HSE12s run on L12 MnPt3 (space group No. 221), (111) biaxial strain, ε = +2% (remark: without LO-TO splitting) finished: highest phonon wavenumber at q = 0 (without LO–TO splitting) = 211 cm-1